DFT results

Substitutional Au in cubic diamond (carbon) (neutral, 3 unpaired electrons) was studied in hybrid DFT (HSE06) (remark: from a small supercell, whose images affect the defect strongly), where its Au–C distance to the 4 nearest C neighbors equals 1.89 Å and its harmonic gold–carbon stretch constant for the 4 closest carbon atoms equals 26.0 eV/Å².